As measured, CaTa2O6 (phase not stated) has a band gap of 4.0 eV. We ran HSE06 on calcium metatantalate [P-31m, trigonal] and found that its calculated band gap is 5.91 eV.

When Sr<sub>2</sub>MgH<sub>2</sub>O<sub>2</sub> [I4/mmm, tetragonal] is calculated with HSE06, the calculated band gap is 4.32 eV.

When PbSnSe<sub>4</sub> [P4<sub>1</sub>22, tetragonal] is calculated with HSE06, the calculated band gap is 0.36 eV.

When InGaTe<sub>2</sub> [P6<sub>3</sub>mc, hexagonal] is calculated with HSEsol, the calculated band gap is 0.87 eV.

When ZnRh<sub>2</sub>Te<sub>4</sub> [Fd-3m, cubic] is calculated with HSE06, the calculated band gap is 0.46 eV.

When CaScHf<sub>2</sub>Ni<sub>2</sub>CuSn<sub>2</sub>Sb<sub>2</sub> [R3m, rhombohedral] is calculated with r2SCAN, the calculated band gap is 0.00 eV.

We ran HSE06 on Ag<sub>2</sub>CdSnSe<sub>3</sub>S [Cm, monoclinic] and found that its calculated band gap is 0.82 eV.

When MgZnB<sub>24</sub>C<sub>4</sub> [Imm2, orthorhombic] is calculated with HSE06, the calculated band gap is 2.32 eV.